DFT results

PtPd5 in C2/m | HSE06 hybrid DFT | mean density of states in a window of roughly ±0.2 eV centred on EF 1.353 states/eV per atom
Al4 Ni1 Pt4 Ru3 in Cm, neutral Pt_{Al} (next to 4 Pt and 3 Ru), periodic cell with 36 atoms | HSE06 hybrid DFT | mean density of states in a window of roughly ±0.4 eV centred on EF 0.478 states/eV per atom
B1 V1 in P21/m | TASK | mean density of states in a window of roughly ±0.4 eV centred on EF 0.292 states/eV per atom
Ag1 W3 in Pm-3m | r2SCAN meta-GGA | a-axis lattice constant 3.990 Å
V3 W5 in P4/mmm | DFT (PBEsol) | stiffness matrix element C33 470.3 GPa | stiffness matrix element C44 85.48 GPa | Hill-averaged Poisson ratio 0.331 | polycrystalline P-wave velocity 5.230 km s⁻¹ | shear sound speed (polycrystalline) 2.630 km s⁻¹ | elastic-constant Debye temperature TD 359.4 K
C16 Al2Cu(101) surface, 7.5 Å thick film | DFT (PBEsol) | E_surf 1.28 J/m^2
Nb2 O8 Sc1 Y1 in I-4 | LAK (remark: doubtful: it includes the strain energy of another functional's geometry) | mixing energy relative to YNbO4 and ScNbO4 in the I41/a structure 13.63 meV atom⁻¹
Zr2TaMoC4 in P1, Ti substituting for Ta, 1 in 4 | r2SCAN meta-GGA (remark: doubtful: the cells may differ in a second way, such as a distortion that only some of them made, so their differences needn't come from the stated change) | energy of substitution -0.52 eV